[Bi(C2H8N2)(OH)(H2O)4]²⁺ complex in water, distorted pentagonal bipyramidal, singlet, ligand bound by 2 amine N; ligand, in any protonation state: ethylenediamine by B3LYP-D4/C-PCM with no outer waters -> shortest Bi–N(amine) bond length 2.408 Å, longest Bi–N bond to the ligand's amino group 2.433 Å, Bi–O(hydroxide) bond distance 2.153 Å, shortest Bi–O(water) distance 2.645 Å, greatest bismuth–oxygen bond length to an aqua ligand 2.870 Å